Calculations on a Ga atom (bonded to 4 O at 1.81 to 1.86 Å) (the highest in coupling of 3 such) in reduced-density amorphous InGaZnO4 (ρ = 5.53 g cm⁻³) (quenched, defect-free, sample ID 1) with r²SCAN with semicore states (remark: such values missed their lab check; a learned potential made the glass) yield a NQCC C_Q for Ga-71 of 13.9 MHz.
Calculations on a Ga atom (bonded to 5 O; 3.79 Å from the defect) at an O vacancy holding one H (charge -1; as H on metal; the missing O was bonded to 2 In and 1 Ga; nearest metals In at 1.7 Å, In at 1.8 Å, In at 2.1 Å, In at 3.0 Å and In at 3.6 Å) in In-Ga-Zn oxide (amorphous, 4:1:1 metal atomic ratio) with HSE06 on r²SCAN geometries (remark: such values missed their lab check; a learned potential made the glass; it may ionize in a larger cell; metals trap two of the electrons, and in HSE06 such forms are almost never as stable as charge +1) yield a NQCC C_Q for Ga-71 of -6.8 MHz.
Calculations on a Ga atom (bonded to 4 O; 2.32 Å from the defect) at interstitial H (charge -1; as H on metal; nearest metals In at 1.8 Å, Ga at 2.3 Å, Ga at 2.7 Å, Zn at 2.8 Å and Zn at 3.0 Å) in In-Ga-Zn oxide (amorphous, 4:2:3 metal atomic ratio) with LAK on r²SCAN geometries (remark: such values missed their lab check; a learned potential made the glass; usually not the lowest form at this charge) yield a NQCC C_Q for Ga-71 of 16.4 MHz.
With r²SCAN with semicore states, we obtain for a Ga atom (bonded to 4 O at 1.83 to 1.89 Å) (the lower in coupling of 2 such) in In-Ga-Zn oxide (amorphous, 1:2:1 metal atomic ratio) (quenched, defect-free, sample ID 2) (remark: such values missed their lab check; a learned potential made the glass) a NQCC C_Q for Ga-71 of -19.3 MHz.
With DFT (r2SCAN), we obtain for a Ga atom (bonded to 5 O at 1.82 to 2.17 Å) in amorphous Ga-Zn-O with Ga:Zn = 5:1 (quenched, defect-free, sample ID 1) (remark: such values missed their lab check; a learned potential made the glass) a NQCC C_Q for Ga-71 of -17.5 MHz and a η (EFG) of 0.81.
Calculations on a Ga atom (bonded to 6 O; to 5 O without the defect; 3.71 Å from the defect) at an O vacancy (charge 0; the missing O was bonded to 3 Ga; nearest metals Ga at 1.4 Å, Ga at 1.5 Å, Ga at 2.3 Å, Ga at 3.2 Å and Ga at 3.6 Å) in amorphous Ga2O3 with DFT (r2SCAN) (remark: such values missed their lab check; a learned potential made the glass) yield a NQCC C_Q for Ga-71 of 17.4 MHz and a η (EFG) of 0.86.
Calculations on a Ga atom (bonded to 6 O; 3.69 Å from the defect) at an O vacancy holding one H (charge +1; as H on metal; the missing O was bonded to 4 In; nearest metals In at 2.2 Å, In at 2.3 Å, In at 2.4 Å, In at 2.5 Å and In at 3.7 Å) in amorphous In-Ga-O with In:Ga = 1:1 with LAK on r²SCAN geometries (remark: such values missed their lab check; a learned potential made the glass) yield a NQCC C_Q for Ga-71 of 26.4 MHz.
With DFT (r2SCAN), we obtain for a Ga atom (bonded to 4 O at 1.81 to 1.89 Å) (the lower in coupling of 2 such) in In-Ga-Zn oxide (amorphous, 1:4:1 metal atomic ratio) (quenched, defect-free, sample ID 2) (remark: such values missed their lab check; a learned potential made the glass) a NQCC C_Q for Ga-71 of -13.9 MHz and a η (EFG) of 0.43.